DFT results

With r2SCANh, we obtain for Ba7CuNb16O48 (Pm) (remark: the magnetic order is undecided) a largest atomic moment of 0.73 μB and a magnetisation of 0.01 T.

With r2SCAN+U, we obtain for Mg₃CoO₄ (Pm3̄m) a largest atomic moment of 2.56 μB, a magnetisation of 0.00 T and a lead of parallel spins over the best other order of -91 meV per magnetic atom.

Calculations on Gd₈AgGa₇O₂₄ (P1̄) with HSE (remark: the magnetic order is undecided) yield a largest atomic moment of 6.88 μB, a magnetisation of 0.00 T and a lead of parallel spins over the best other order of -1 meV per magnetic atom.

With r²SCAN, we obtain for MnFe₂Al₂ (Cmmm) a largest atomic moment of 3.32 μB, a magnetisation of 0.00 T, a size of the spin polarisation at Fermi level of 0.00 % and a lead of parallel spins over the best other order of -24 meV per magnetic atom.

With r²SCAN, we obtain for VCr4 (I4/m) a largest atomic moment of 2.32 μB, a magnetisation of 0.00 T, a size of the spin polarisation at Fermi level of 0.00 % and a lead of parallel spins over the best other order of -129 meV per magnetic atom.

Calculations on Bi₂In₃O₈ (C2/m) with r²SCAN (remark: the magnetic order is undecided) yield a largest atomic moment of 0.10 μB, a magnetisation of 0.04 T and a size of the spin polarisation at Fermi level of 18 %.

With r²SCAN, we obtain for LiY₅Al₃ (P6₃/mcm) (remark: the magnetic order is undecided) a largest atomic moment of 0.07 μB, a magnetisation of 0.03 T, a size of the spin polarisation at Fermi level of 48 % and a lead of parallel spins over the best other order of 1 meV per magnetic atom.

Calculations on Ta₃MoS₈ (P6₃/mmc) with r2SCAN+rVV10 (remark: the magnetic order is undecided) yield a largest atomic moment of 0.25 μB, a magnetisation of 0.05 T and a size of the spin polarisation at Fermi level of 67 %.

Calculations on Ni3MnO4 (I4/mmm) with r2SCAN+U yield a largest atomic moment of 4.16 μB, a magnetisation of 0.00 T and a lead of parallel spins over the best other order of -87 meV per magnetic atom.

With r2SCAN+rVV10, we obtain for V₂Te₃ (C2/m) a largest atomic moment of 2.31 μB, a magnetisation of 0.38 T, a size of the spin polarisation at Fermi level of 91 % and a lead of parallel spins over the best other order of 13 meV per magnetic atom.

Calculations on FeRhAl2 (I4/mmm) with r²SCAN yield a largest atomic moment of 2.16 μB, a magnetisation of 0.00 T, a size of the spin polarisation at Fermi level of 0.00 % and a lead of parallel spins over the best other order of -119 meV per magnetic atom.

Calculations on Sc₃HfC₂ (P3̄m1) with LDA (remark: the magnetic order is undecided) yield a largest atomic moment of 0.32 μB, a magnetisation of 0.07 T, a size of the spin polarisation at Fermi level of 1 % and a lead of parallel spins over the best other order of 0.0 meV per magnetic atom.

With r²SCAN, we obtain for W₂MnB₄ (Immm) a largest atomic moment of 3.32 μB, a magnetisation of 0.00 T, a size of the spin polarisation at Fermi level of 0.00 % and a lead of parallel spins over the best other order of -107 meV per magnetic atom.

Calculations on Bi₃Cu₃O₁₁ (Pn3̄) with r²SCAN yield a largest atomic moment of 0.65 μB, a magnetisation of 0.25 T, a size of the spin polarisation at Fermi level of 100 % and a lead of parallel spins over the best other order of 6 meV per magnetic atom.

Calculations on MnNi₃ (I4/mmm) with r²SCAN (remark: the magnetic order is undecided) yield a largest atomic moment of 3.51 μB, a magnetisation of 1.46 T, a size of the spin polarisation at Fermi level of 65 % and a lead of parallel spins over the best other order of 1 meV per magnetic atom. In the lab, MnNi3 (Pm-3m) shows an ordered moment of 3.18 μB (powder, for Mn, ordered, W = 0.905, neutron diffraction) and a saturation magnetisation of 1.09 T (0 K, atomically ordered, absolute saturation).

With r2SCAN+U, we obtain for Tl₃Mo₄O₁₂ (R3̄) a largest atomic moment of 1.71 μB, a magnetisation of 0.00 T and a lead of parallel spins over the best other order of -1 meV per magnetic atom.

With r²SCAN, we obtain for NbPtAl (Cmcm) a largest atomic moment of 0.46 μB, a magnetisation of 0.00 T, a size of the spin polarisation at Fermi level of 0.00 % and a lead of parallel spins over the best other order of -17 meV per magnetic atom.

With r²SCAN, we obtain for Ca₂MgSi₂ (P4/mbm) a largest atomic moment of 0.05 μB, a magnetisation of 0.05 T and a size of the spin polarisation at Fermi level of 27 %.

Calculations on GaOsO₄ (C2/m) with r²SCAN yield a largest atomic moment of 0.84 μB, a magnetisation of 0.00 T and a lead of parallel spins over the best other order of -112 meV per magnetic atom.

Calculations on MoCuIn₂₆P₂₆ (R3m) with r2SCAN+rVV10 yield a largest atomic moment of 2.47 μB, a magnetisation of 0.00 T and a lead of parallel spins over the best other order of -77 meV per magnetic atom.

With r²SCAN, we obtain for Np₄Te₅ (I4/m) (remark: the magnetic order is undecided) a largest atomic moment of 3.97 μB, a magnetisation of 0.64 T and a size of the spin polarisation at Fermi level of 53 %.

Calculations on La₅Ge₄ (Pnma) with r²SCAN (remark: the magnetic order is undecided) yield a largest atomic moment of 0.13 μB, a magnetisation of 0.04 T and a size of the spin polarisation at Fermi level of 16 %.

With r2SCAN+U+rVV10, we obtain for Co₄(TeO₆)(TeO₃) (P3̄) (remark: the magnetic order is undecided) a largest atomic moment of 2.62 μB, a magnetisation of 0.39 T and a lead of parallel spins over the best other order of -11 meV per magnetic atom.

With r²SCAN, we obtain for MnTi₂O₆ (Pbcn) (remark: the magnetic order is undecided) a largest atomic moment of 2.46 μB, a magnetisation of 0.40 T and a lead of parallel spins over the best other order of 0.0 meV per magnetic atom.